First-principles data

Q: What does r2SCAN with semicore states give for an O atom (bonded to 1 In, 1 Ga and 1 Zn at 1.80 to 2.06 Å) in amorphous InGaZnO$_4$ generated with a cooling rate of 3 K/ps (pristine, quenched model 5) (remark: such values missed their lab check; a learned potential made the glass)?
A: The C_Q (e²qQ/h) of ¹⁷O is 4.54 MHz.